Simulation summary

CsKLiCl3 (No. 63) by r2SCAN+rVV10 → energy spacing of the two uppermost valence bands 0.00 eV
CeZr2N4 (No. 166) by r²SCAN → energy spacing of the two uppermost valence bands 1.02 eV
RbRa2AtO6 (R-3) by r²SCAN → energy spacing of the two uppermost valence bands 0.13 eV
Sr6PN2F3 (No. 12) by r²SCAN → energy spacing of the two uppermost valence bands 0.05 eV
Nd2W3O12 (No. 15) by r²SCAN → energy spacing of the two uppermost valence bands 0.00 eV
Li2GaH5 (No. 141) by r²SCAN → energy spacing of the two uppermost valence bands 0.39 eV
NaLiTiS3 (P21/m) by r²SCAN → energy spacing of the two uppermost valence bands 0.21 eV
Ra(IO3)2 (No. 15) by r²SCAN → energy spacing of the two uppermost valence bands 0.02 eV